Computed values

Calculations on Sr2N (space group R-3m) with r²SCAN (remark: doubtful: it includes the strain energy of another functional's geometry) yield a formation enthalpy of -0.69 eV per atom.
With HSE06, we obtain for Mg₄MnPd₅ (space group P4/mmm) (remark: not the ground state) a formation enthalpy of -0.83 eV per atom.
With MACE-MPA-0 (machine-learned potential), we obtain for Dy₂FeRu₃Si₄ (space group C222) a formation enthalpy of -0.85 eV per atom.
With GGA-PBEsol, we obtain for Zr5CrN6 (space group C2/m) (remark: not the ground state) a formation enthalpy of -1.64 eV per atom.